Calculated properties

- CsCNS (space group Pnma): PBE0@PBE calculated smallest direct gap 6.280 eV
- tetragonal KLaTi2O6 (space group P4/mmm), O-site N (site 2 of 3), 4.17% N substitution: DFT (LDA) calculated widest gap near the Fermi level 1.442 eV, calculated gap between filled and empty levels 0.000 eV
- SnGe2N4 (space group P21/m): B3LYP calculated band gap 2.92 eV
- WMoSe4 (space group Pmma): DFT (LDA) (remark: doubtful) mean electron effective mass 0.66 m_e
- trigonal TiMo7N8 (space group P3m1), neutral Ti-on-Mo antisite (site 1 of 3), 32 atoms per supercell: DFT (r2SCAN) mean outward shift of the defect site's first shell of neighbours -0.016 Å, largest shift of a host atom 0.126 Å
- Au2Ag (space group Immm), (010) surface, 4.1 Å film: PW91 density of states within about 0.2 eV of the Fermi level 0.315 states/eV per atom
- trigonal HfSiC2 (space group P3m1), Si-site In (site 3 of 3), sublattice concentration 1/9: MS2 (remark: doubtful: it includes the strain energy of another functional's geometry) substitution energy 2.51 eV
- (010) monoclinic Ge4SSeTe2 surface (space group Cm), 10.0 Å slab: DFT (r2SCAN) (remark: doubtful: it includes the strain energy of another functional's geometry) surface energy 0.22 J/m2